First-principles data

crystal & case & theory & remark & result \\
\hline
Si–N bond cleavage in the silicon nitride cluster model Si(NH$_2$)$_3$-NHSiH$_3$ by HF with H$_3$PO$_4$ in aqueous solution & 3 further explicit waters, etchant at 1 mol/L, its parts already together, associative path & ωB97M-V/SMD//B3LYP-D4 & this method missed its lab check & TS4 electronic energy for the H-transfer step referenced to the reactants at infinite separation -182.0 kJ mol⁻¹; electronic energy change from the separate reactants to the fourth intermediate (adduct) -225.0 kJ mol⁻¹; electronic energy of the fifth transition state relative to the separated reactants (H transfer) -202.9 kJ/mol; electronic energy change from the separated reactants to the fifth intermediate (an adduct) -224.0 kJ mol⁻¹; electronic energy of the sixth transition state relative to the separated reactants (Si-N breaks) -170.0 kJ/mol; electronic energy of the product complex relative to the isolated reactants -211.2 kJ mol⁻¹ \\
aqueous Y(OH)F(H$_2$O)-OY(OH)$_2$(H$_2$O) + H$_3$PO$_4$ reaction (Y–O cleavage, Y$_2$O$_3$ cluster model) & 3 further explicit waters, etchant at 1 mol/L, a path on which the metal first binds the new group & ωB97M-V/SMD//B3LYP-D4 & this method missed its lab check; the vibrations don't confirm a saddle; includes the metal's uptake of water; the metal may hold too few waters; forms with a further bridge, which can be much lower, were left out & electronic energy of TS4 (Y–O bond cleavage) relative to the separated reactants -239.4 kJ mol⁻¹ \\
water-induced Ge–O bond scission in the SiGe-oxide model cluster GeF$_3$-OSiH$_3$ in aqueous media & 3 further explicit waters, in pure water, associative path & ωB97M-V/SMD//B3LYP-D4 & this method missed its lab check & electronic energy of TS4 (Ge–O bond cleavage) relative to the separated reactants -65.6 kJ mol⁻¹; electronic energy of the product complex relative to the isolated reactants -84.3 kJ mol⁻¹ \\
the aqueous oxidation of the Si-H bond of SiHF2-H by HO2⁻ & 3 further explicit waters, etchant at 1 mol/L, multistep oxidation & ωB97M-V/SMD//B3LYP-D4 & this method missed its lab check & electronic energy of the fourth transition state relative to the separated reactants (4 H transfers) -22.7 kJ/mol; electronic energy change from the separate reactants to the fourth intermediate (adduct) -111.1 kJ mol⁻¹; electronic energy of the product complex relative to the isolated reactants -577.5 kJ mol⁻¹ \\
reaction Si(OSiH$_3$)$_2$(OH)-OSiH$_3$ + HF + HCl (aq, Si-O cleavage, SiO$_2$ cluster model) & 3 further explicit waters, etchant at 1 mol/L, its parts already together, associative path & ωB97M-V/SMD//B3LYP-D4 & this method missed its lab check & electronic energy of TS4 (Si–O bond cleavage) relative to the separated reactants -38.8 kJ mol⁻¹; electronic energy of the product complex relative to the isolated reactants -68.1 kJ mol⁻¹ \\